r2SCAN+rVV10 run on α-cristobalite SiO2(101) with 4.9 single silanols per nm², band of the bend of OH bonded to Si (mixed with the Si-O stretch of OH bonded to Si; motion of the slab's own bonds; 2 modes per cell) at the reacting site before the step O-H* + SiMe2(NMe2)2 → O-SiMe2(NMe2)* + HNMe2, 1.6 nm² cell finished: share of the named motion in the band = 62 %